Simulation summary

Formula  Symmetry  Case  Functional  Remark  Result  expt.
SrPtIn6  No. 123  -  r²SCAN  -  heat of formation -0.48 eV per atom  -
BaSnF6  No. 148  -  r²SCAN  -  heat of formation -3.37 eV per atom  -
SrZrF6  No. 67  Cr atom occupying a Zr lattice site  r2SCAN with HSE06 band edges  -  no. of unpaired e⁻ (charge +2) 0.00; no. of unpaired e⁻ (charge +1) 1; no. of unpaired e⁻ (charge 0) 2; no. of unpaired e⁻ (charge -1) 3; no. of unpaired e⁻ (charge -2) 4  -
Ba8HfTi7O24  No. 107  neutral Ba vacancy defect, site 8c at 0.25 0.25 0.25, Ba-rich  r²SCAN  -  unrelaxed E_form 10.32 eV; total magnetic moment change ΔM 0.0 μB  -
ordered Ga1.75Al0.25O3  No. 2  Mg atom occupying a Ga lattice site, site 2i at 0.28 0.04 0.04  r2SCAN with HSE06 band edges  further charges may be stable  zero-phonon line for electron capture in charge state 0 3.08 eV; dFC (electron capture, initial charge state 0) 1.16 eV; avg. phonon energy (e⁻ capture at q = 0) 57 meV; lower bound to the Huang-Rhys S factor for electron capture at a centre in charge state 0 20.2; classical barrier height Eb for radiationless electron capture at defect charge 0 0.80 eV; photoluminescence peak energy for radiative recombination of a conduction-band electron with the defect in charge state 0 1.92 eV  -
ordered Mg0.25Zn0.75O  No. 8  -  r²SCAN  -  V/N 11.8 Å³/atom  -
ordered In0.25Al0.75As(210) surface  No. 215  terminated by half a plane of InAl over As  r²SCAN  -  displacement of surface aluminum atoms away from the middle of the slab -1.26 Å; displacement of surface indium atoms away from the middle of the slab -0.54 Å  -
ZnInGeAs3  No. 8  antisite Ge on the In sublattice  r2SCAN+rVV10 with HSE06 band edges  -  (+/0) thermodynamic transition level above the valence band edge 0.30 eV; donor ionization energy (+/0) 0.00 eV  -
SrLa3Cr4O12  No. 8  -  r²SCAN  -  net magnetic moment μ 0.00 μB per atom  -
CuAlCOCl4  P-1  (001) surface, ending in 2 Cl over CuAlCO, from the bulk band edges  r2SCAN+rVV10  -  valence band maximum below the vacuum level 6.80 eV  -
vysotskite (PdS)  No. 84  (100) facet, terminated by Pd over 2 S, from the bulk band edges  HSE  -  CBM depth below vacuum 5.80 eV  -
Mg2Ge0.114Si0.886  No. 225  substitutionally disordered alloy  HSE  -  computed VBM–CBM gap 0.55 eV  -
YSi(100) surface  No. 11  terminated by half a plane of Si over Y, YSi, Y, Si, Si, Y, half a plane of Si and Y2Si  r²SCAN  -  surface energy 1.30 J/m²  -
TiP2O7(100) surface  No. 205  terminated by O over P, from the bulk band edges  r²SCAN  -  CBM depth below vacuum 6.76 eV  -
Remeika phase La3Rh4Sn13(100) surface  -  terminated by La2Sn5 over 2 Sn  r²SCAN  -  work function Φ 3.58 eV  -
Cu  No. 225  Cu-vacancy-assisted migration of Cu-site vanadium, fcc  r²SCAN  -  energy barrier for three-dimensional migration 0.71 eV; energy at the top of the highest solute-atom jump 0.58 eV; Ea for diffusion 1.89 eV; vacancy formation energy E_f 1.18 eV; vacancy–solute binding energy (positive values indicate attraction) 0.00 eV  Cu (phase not stated): activation energy of diffusion 215 kJ/mol (polycrystal, for V, 995 to 1342 K, radiotracer)